First-principles data

With r2SCAN+D4, we obtain for WMo2Se2S4 in P3m1 a ρ_calc of 6.43 g/cm^3 and an energy above the convex hull of competing phases of 33 meV per atom.

Calculations on AuCrSe4 in #10 with r2SCAN yield a ρ_calc of 6.89 g/cm^3, an energy above the convex hull of competing phases of -15 meV per atom and an atomisation energy per atom of 3.24 eV atom⁻¹.

With r2SCAN, we obtain for ZrRu2 in P63/mmc a net spin moment of 0.00 μ_B/atom.

Calculations on Pd2PtAg in Cmmm with r2SCAN yield a net spin moment of 0.00 μ_B/atom.